Simulation summary

According to DFT-PBEsol, a Ge substitutional on Al (GeAl) in AlCu [#187] (site fraction 1/18) (remark: doubtful: it includes the strain energy of another functional's geometry) has a substitution energy of 0.80 eV.
At the DFT (LDA) level, a Na substitutional on K (NaK) in K<sub>2</sub>PdCl<sub>4</sub> (potassium tetrachloropalladate) [#123] (site fraction 1/8) (remark: doubtful: it includes the strain energy of another functional's geometry) shows a substitution energy of 0.62 eV.
At the DFT-PBE level, a N substitutional on O (NO) in ReO3-type tungsten(VI) oxide (site fraction 1/24) (remark: doubtful: it includes the strain energy of another functional's geometry) shows a substitution energy of 4.69 eV.
According to DFT (LDA), N substituting for O (4-fold site) in Na4SeSO8 [F222] (1 in 16) (remark: doubtful: it includes the strain energy of another functional's geometry) has a substitution energy of 4.64 eV.
At the DFT-PBE level, a Ge substitutional on Al (GeAl) in InAlS<sub>3</sub> [#155] (site fraction 1/6) (remark: doubtful: it includes the strain energy of another functional's geometry) shows a substitution energy of 2.50 eV.
According to MACE-MPA-0 (machine-learned potential), an As substitutional on Si (AsSi) (14-fold site) in TiTaSi<sub>4</sub> [#22] (site fraction 1/24) has a substitution energy of 0.34 eV.
At the DFT-PBEsol level, a Pb substitutional on In (PbIn) (site 2 of 2) in In<sub>2</sub>GaAl<sub>2</sub>N<sub>5</sub> [#160] (site fraction 1/6) shows a substitution energy of 2.37 eV.
At the DFT (LDA) level, a Ge substitutional on P (GeP) in InAlPSb [#160] (site fraction 1/7) (remark: doubtful) shows a substitution energy of 1.28 eV.
According to r2SCAN+D3(BJ), a Sb substitutional on Ge (SbGe) in GeSSe [#156] (site fraction 1/9) has a substitution energy of 0.18 eV.
According to MACE-MPA-0 (machine-learned potential), a Mn substitutional on Cu (MnCu) in Cu<sub>2</sub>ZnGeTe<sub>4</sub> [#121] (site fraction 1/8) has a substitution energy of 0.24 eV.
According to PBE+D3(BJ), a N substitutional on S (NS) (next to 3 Sn) in ZrSnS<sub>2</sub>Se<sub>2</sub> [#156] (site fraction 1/8) has a substitution energy of 3.00 eV.
At the DFT-PBEsol level, a vanadium substitutional on Sn in Cd<sub>2</sub>Sn<sub>2</sub>GeO<sub>8</sub> [#2] (site fraction 1/4) (remark: doubtful: it relaxed to a cell whose proportions differ from the given one's by over 8%) shows a substitution energy of -2.39 eV.
At the DFT-PBE level, Zr substituting for Ti in TiSiO4 [C2] (1 in 6) (remark: doubtful: it includes the strain energy of another functional's geometry) shows a substitution energy of -0.46 eV.
At the MACE-MPA-0 (machine-learned potential) level, a Zr substitutional on Hf (ZrHf) in HfMoC<sub>2</sub> [#164] (site fraction 1/9) shows a substitution energy of 0.35 eV.
At the DFT (r2SCAN) level, a Sb substitutional on Te (SbTe) in ZnHgSTe [#25] (site fraction 1/8) shows a substitution energy of 1.17 eV.
At the DFT-PBEsol level, In substituting for Sn (6-fold site) in Hf3Sn3N8 [R-3m] (1 in 6) shows a substitution energy of 1.27 eV.